{"compound": "NV defect (q = −1) in 3C-SiC with strain components of +2%, +2% and +2% and isotopic fractions of 3% carbon-13 and 4.7% silicon-29", "method": "VASP (PBE) and PyCCE", "a_iso(¹³C) at C1 [MHz]": 34.2, "nuclear memory count per defect centre": 0.786, "T2* [µs]": 1.62}
{"compound": "negatively charged NV center with three side-site silicon atoms in diamond strained by (−1%, −1%, 0%) with carbon-13 at 0.7% and silicon-29 at 3.5% abundance", "method": "VASP (PBE) and PyCCE", "a_iso(¹³C) at C1 [MHz]": 124, "nuclear memory count per defect centre": 0.277, "T2* [µs]": 3.20, "T2,echo [ms]": 1.36}